Formula	Symmetry	Functional	Theoretical smallest direct gap [eV]	Theoretical band gap including spin-orbit coupling [eV]
2H-VSe₂	P6₃/mmc	r2SCAN+rVV10	0.62	0.30